First-principles data

1. VMo₂WSe₈ (space group P6̄m2, hexagonal), +1% biaxial strain in the (0001) plane: rVV10 net spin moment 0.07 μB/atom
2. PdFe₃N (space group Pm3̄m, cubic): BLYP net spin moment 1.69 μB/atom
3. FeLi₂O₃ (space group Cmc2₁, orthorhombic), -2% biaxial strain in the (100) plane: LDA+U net spin moment 0.00 μB/atom
4. beta-iron monoboride, +2.4% biaxial strain in the (001) plane: DFT-LDA net spin moment 0.56 μB/atom; vs experimental value: unstrained FeB (FeB type, Pnma): saturation moment per atom 0.56 μB (bulk magnetic measurements)
5. FeHgNaF₆ (space group P321, trigonal): r2SCAN meta-GGA net spin moment 0.18 μB/atom
6. B2 FeCo, at 10 GPa: GGA-PBE net spin moment 2.24 μB/atom; vs experimental value: FeCo (CsCl type (B2), Pm-3m) at ambient pressure: saturation moment per atom 2.35 μB (atomically ordered)
7. NiCoFe₂ (space group Cm, monoclinic): GGA-PBEsol net spin moment 1.85 μB/atom
8. Bi₃CrCa₂Sr (space group Cmce, orthorhombic): GGA-PBE net spin moment 0.43 μB/atom
9. Al₅CuNi₂IrCo (space group Pm, monoclinic): GGA-PBE net spin moment 0.03 μB/atom
10. Sr7NiPt2O12 (space group R32): r2SCAN meta-GGA net spin moment 0.09 μB/atom
11. rutile copper(II) fluoride (space group P4₂/mnm, tetragonal): r²SCAN+D3(BJ)-ATM net spin moment 0.33 μB/atom
12. Ca2TiRuO6 (space group P4/mmm): rVV10 net spin moment 0.07 μB/atom